r2SCAN on HSE06 geometries gives a vacancy of Ga next to interstitial F in wurtzite GaN (P63mc) (charge -1, spin 1/2, about C1 symmetry, nucleus: Ga with 4 N at 1.92 to 1.96 Å, 1.92 Å from the atom with the most spin) (remark: the isotropic part lacks core polarization; in a test radical the isotropic part was over 25% off the all-electron value) an isotropic hf interaction constant a of ⁶⁹Ga of -103 MHz and an axial hyperfine coupling constant b of ⁶⁹Ga (with A∥ = a + 2b) of 1.33 MHz.

HSE06 predicts that Cu on Ga's site in beta-Ga2O3 (C2/m) (charge +1, spin 3/2, on the Ga site with 6 O at a mean 2.00 Å, about Cs symmetry, nucleus: Ga with 4 O at 1.81 to 1.93 Å, 3.48 Å from the atom with the most spin, mean of 2 alike) (remark: the isotropic part lacks core polarization) has an isotropic hf interaction constant a of ⁶⁹Ga of -19.5 MHz and an axial hyperfine coupling constant b of ⁶⁹Ga (with A∥ = a + 2b) of 0.26 MHz.

r2SCAN on HSE06 geometries predicts that an As_Ga center in zinc-blende gallium arsenide (charge +1, spin 1/2, about Td symmetry, nucleus: Ga with 4 As at 2.45 to 2.46 Å, 6.13 Å from the atom with the most spin, mean of 12 alike) (remark: the isotropic part lacks core polarization; in a test radical the isotropic part was over 25% off the all-electron value) has an isotropic hf interaction constant a of ⁶⁹Ga of 21.5 MHz and an axial hyperfine coupling constant b of ⁶⁹Ga (with A∥ = a + 2b) of 1.12 MHz.

PBEsol on HSE06 geometries predicts that F on O's site next to interstitial F in InGaZnO4 (P2/m) (Ga and Zn ordered in rows, charge +1, spin 1/2, on the O site with 2 Ga and 2 Zn at a mean 1.99 Å, about C1 symmetry, nucleus: Ga with 4 O at 1.81 to 1.86 Å, 1.81 Å from the atom with the most spin) (remark: the isotropic part lacks core polarization) has an isotropic hf interaction constant a of ⁶⁹Ga of -48.4 MHz and an axial hyperfine coupling constant b of ⁶⁹Ga (with A∥ = a + 2b) of 0.39 MHz.

HSE06 predicts that the Al_Si–Ga_Si pair in diamond cubic silicon (Fd-3m) (charge -1, spin 1/2, about C3v symmetry, nucleus: Ga with 3 Si at 2.37 Å and 1 Al at 2.60 Å, part of the defect and with the most spin) (remark: the isotropic part lacks core polarization) has an isotropic hf interaction constant a of ⁶⁹Ga of 14.2 MHz and an axial hyperfine coupling constant b of ⁶⁹Ga (with A∥ = a + 2b) of 87.7 MHz.